Calculated properties

1. ScBC (P6_3/mmc, no. 194), neutral native C interstitial (C_i), 24-atom supercell, referenced to the pure elements: SevenNet-0 (machine-learned potential) formation enthalpy 2.92 eV